First-principles data

the study of doping limits (r2SCAN+rVV10, against HSE06's band edges) predicts that Cu2HgSnTe2Se2 (space group C2) has an n-type doping limit below the conduction band minimum of -0.02 eV and a p-type dopability limit above the valence band edge of -0.05 eV.
r2SCAN+rVV10 predicts that ditin trioxide (space group R-3, no. 148) has a net spin moment of 0.0 μB per atom.
band alignment in G0W0 (on r2SCAN's bands) gives a (110)-oriented KAlTe$_{2}$ surface (space group I4/mcm, no. 140) (remark: about 1.3 eV more on a face of like energy) a limiting driving force for water splitting at pH 7 on the most stable surface (G0W0) of -0.85 eV.
HSE06+D3 predicts that AgHg$_{2}$GaTe$_{4}$ (space group I-42m, no. 121) has a calculated smallest valence-to-conduction band separation at the same k-point of 0.73 eV, a calculated band gap with SOC of 0.45 eV, a calculated density of 7.23 g/cm³ and an energy relative to the most stable decomposition products of 3 meV per atom.